First-principles data

ordered Mg0.25Cd0.75Se (Amm2, #38), +3% uniaxial strain along [100], other dimensions held by r²SCAN => effective mass of electrons 0.12 m0
Ta2O5 (Cmmm, #65), +4.5% biaxial strain in the (001) plane by PET-MAD-S 1.6 (machine-learned potential) => elastic strain energy 84.75 meV/atom, average in-plane stress (σ_xx + σ_yy)/2 (tensile > 0) 19.99 GPa
HfPtS2Te2, sheet, +1.5% uniaxial strain along a shortest lattice vector by GGA-PBE => cell parameter a 3.780 angstrom, lattice parameter b 6.253 angstrom, mean nearest-neighbour (NN) spacing 2.573 angstrom, vertical distance between the top and bottom atoms 3.760 angstrom, smallest first-neighbour distance of hafnium 2.540 angstrom, longest Hf bond length in the first coordination shell 2.540 angstrom
matlockite-type BaFCl (P4/nmm, #129), at 4.5 GPa by WC => effective mass of electrons 0.53 m0